Calculated properties

At the DD-r²SCAN level, a vacancy–carbon defect pair (Vac_O–C_O) in monoclinic hafnium oxide [No. 14] (first O site 4-coordinate by Hf, mean 2.20 Å, second O site 4-coordinate by Hf, mean 2.20 Å, spin-only moments 1 μB (charge -1) and 0 μB (charge -2), charge -1 in a higher-lying local minimum) (remark: such barriers missed their lab check, and real ones can be far lower) shows a classical capture barrier from the configuration-coordinate curves (electron capture at charge -1) of 0.19 eV and a Marcus capture barrier (electron capture at charge -1) of 0.16 eV.